[WC] orthorhombic BaAu2P4 (Fddd), +2% biaxial strain in the (010) plane (remark: doubtful: the gap is so narrow that the bands may be crossed or inverted): calculated lowest direct bandgap = 0.586 eV
[GGA-PBEsol] orthorhombic KIn2 (Imma): bulk modulus B = 24 GPa
[r²SCAN] hexagonal NaBrF2 (P63/mmc), at 12 GPa (remark: without LO-TO splitting): highest phonon wavenumber at q = 0 (without LO–TO splitting) = 597 cm⁻¹
[GGA-PBEsol] tetragonal ZnMg2 (I4/mcm) (remark: without LO-TO splitting): highest phonon wavenumber at q = 0 (without LO–TO splitting) = 248 cm⁻¹